Computed values

1. Ru(0001), with a full layer of H in fcc hollows, reaction HfCl4 → HfCl3* + Cl*, 1.01 nm² cell: RPBE//r²SCAN+rVV10 (remark: not checked against measurements) reaction energy from the separated reactants to the adsorbed products, with the surface annealed 1.51 eV
2. bare Cu(111), reaction HfCp(NMe2)3 → Hf(C5H5)(NMe2)2* + NMe2* (HfCp(NMe2)3 = (cyclopentadienyl)tris(dimethylamido)hafnium) at a full inhibitor layer of methanesulfonic acid (bound by MeSO3H → CH3SO3* + ½ H2; 5.4 per nm²), less one molecule per cell,, 1.48 nm² cell: optB88-vdW//r²SCAN+rVV10 (remark: not checked against measurements; the inhibitors move aside, over an unknown barrier; the reference layer relaxed to a lower form) reaction energy with the products still adsorbed, referenced to the separated reactants 0.32 eV
3. SiHCl2(ads) → SiHCl(ads) + Cl(ads) on NiSi(111) with mixed Ni/Si termination: rev-vdW-DF2 (remark: not checked against measurements) ΔE of reaction with adsorbates at infinite separation -0.56 eV
4. step in which adsorbed WHCl5 and adsorbed H react to give adsorbed WCl5 and adsorbed H2 on W(110): r²SCAN+rVV10//rev-vdW-DF2 (remark: this method puts whole depositions too far uphill; a pose with a barely broken bond is lower) ΔE of reaction with adsorbates at infinite separation -0.06 eV